A (100) slab of Bi4O4Se3 (#38) was studied in DFT-r2SCAN (remark: perhaps lowered by a distortion), where its E_surf equals 0.44 J/m2.
Bi2CdTiO6 (#146) was studied in DFT-HSE06, where its average volume per atom equals 14.0 Å³ per atom.
Within r²SCAN+rVV10, TlAs (#129) is found to have an average volume per atom of 25.0 Å³ per atom.
Tb2Se3 (terbium sesquiselenide) (#62) was studied in r²SCAN+rVV10, where its average volume per atom equals 24.5 Å³ per atom.